crystal; space group; theory; density [g/cm³]; mean distance to the nearest neighbour [Å]; lattice constant a [Å]; lattice constant b [Å]; lattice constant c [Å]; mean distance from Co to its 6 nearest neighbours [Å]
Co2IrNi3GeSi5; Pmm2; r²SCAN; 8.142; 2.322; 2.897; 3.413; 14.42; 2.397